BH3* dissociation to BH2* + H* on B/Rh(211) with 10.3 B atoms/nm², A = 1.07 nm²
functional: rev-vdW-DF2
stretched B-H bond length in the TS geometry (bond breaking): 1.61 Å
magnitude of the TS imaginary frequency with the slab atoms held fixed: 394 cm⁻¹
q_Bader(ads) at the TS: -0.12 e
ZPE correction to the forward barrier: -0.06 eV

the reaction BH3* → BH2* + H* on Ru(0001) precovered with 11.8 O per nm², 1.02 nm² cell
functional: rev-vdW-DF2
stretched B-H bond length in the TS geometry (bond breaking): 1.79 Å
magnitude of the TS imaginary frequency with the slab atoms held fixed: 396 cm⁻¹
q_Bader(ads) at the TS: -0.04 e
ZPE correction to the forward barrier: -0.08 eV